Simulation summary

We ran phonons alone in r²SCAN, at 300 K on LaYPd4 (space group Cmcm) and found that its mean free path of electrons at 300 K in r2SCAN, with any correction for spin-orbit coupling is 15.8 nm and its phonon-limited resistivity at 300 K in r2SCAN, with any correction for spin-orbit coupling is 20.39 μΩ cm.
We ran phonons alone in r²SCAN, at 300 K on CrB-type YGe (space group Cmcm) and found that its mean free path of electrons at 300 K in r2SCAN, with any correction for spin-orbit coupling is 7.5 nm and its phonon-limited resistivity at 300 K in r2SCAN, with any correction for spin-orbit coupling is 28.23 μΩ cm.
We ran phonons alone in r²SCAN, at 300 K on Zr2AlGe (space group P21/m) and found that its mean free path of electrons at 300 K in r2SCAN, with any correction for spin-orbit coupling is 8.3 nm and its phonon-limited resistivity at 300 K in r2SCAN, with any correction for spin-orbit coupling is 22.74 μΩ cm.
We ran phonons alone in r²SCAN, at 300 K on TiGe (space group Pnma) and found that its mean free path of electrons at 300 K in r2SCAN, with any correction for spin-orbit coupling is 15.3 nm and its phonon-limited resistivity at 300 K is 30.22 μΩ cm. In experiments on it, the resistivity is 152.2 μΩ cm (298 K).
When Li3Sc5S8 (space group R-3m) is calculated with phonons alone in r²SCAN, at 300 K, the mean free path of electrons at 300 K in r2SCAN, with any correction for spin-orbit coupling is 8.6 nm and the phonon-limited resistivity at 300 K is 28.87 μΩ cm.
When In3SbTe2 (space group Immm) is calculated with the Boltzmann equation for a metal (on r²SCAN's electron-phonon coupling, with PBEsol's spin-orbit correction), the mean free path of electrons at 300 K in r2SCAN, with any correction for spin-orbit coupling is 10.0 nm, the phonon-limited resistivity at 300 K in r2SCAN, with any correction for spin-orbit coupling is 18.29 μΩ cm, the resistivity at 300 K of a square wire 8 nm wide in r2SCAN, with any correction for spin-orbit coupling is 27.3 μΩ cm, the Drude lifetime of the electrons at 300 K in r2SCAN, with any correction for spin-orbit coupling is 8.4 fs, the ratio of the highest to the lowest resistivity by direction in r2SCAN, with any correction for spin-orbit coupling is 1.30 and the phonon-limited resistivity at 300 K along the best direction in r2SCAN, with any correction for spin-orbit coupling is 16.14 μΩ cm.
We ran the Boltzmann equation for a metal (on r²SCAN's electron-phonon coupling, with PBEsol's spin-orbit correction) on β-Sn and found that its mean free path of electrons at 300 K in r2SCAN, with any correction for spin-orbit coupling is 8.6 nm, its phonon-limited resistivity at 300 K is 11.26 μΩ cm, its resistivity at 300 K of a square wire 8 nm wide in r2SCAN, with any correction for spin-orbit coupling is 13.9 μΩ cm, its Drude lifetime of the electrons at 300 K in r2SCAN, with any correction for spin-orbit coupling is 5.5 fs, its ratio of the highest to the lowest resistivity by direction in r2SCAN, with any correction for spin-orbit coupling is 1.68 and its phonon-limited resistivity at 300 K along the best direction in r2SCAN, with any correction for spin-orbit coupling is 9.74 μΩ cm. In experiments on it, the resistivity is 11 μΩ cm (white, 298 K).
When La2Pd21P6 (space group Fm-3m) is calculated with phonons alone in r²SCAN, at 300 K, the mean free path of electrons at 300 K in r2SCAN, with any correction for spin-orbit coupling is 5.7 nm and the phonon-limited resistivity at 300 K is 60.47 μΩ cm.